Computed values

[r2SCAN+rVV10] CuInP₂S₆ monolayer (CuInP₂S₆-type), at +2% biaxial strain, uniform polarization reversal at fixed lattice, starting with the dipole pointing up, s is the path length over all atoms (remark: not checked against measurements): electrostatic potential step at s = 0.36 Å (vacuum above minus below) = 0.44 V, electrostatic potential step at s = 0.65 Å (vacuum above minus below) = 0.36 V, electrostatic potential step at s = 1.05 Å (vacuum above minus below) = 0.22 V, electrostatic potential step at s = 1.49 Å (vacuum above minus below) = 0.09 V, electrostatic potential step at s = 1.74 Å (vacuum above minus below) = 0.03 V, electrostatic potential step at s = 2.01 Å (vacuum above minus below) = 0.00 V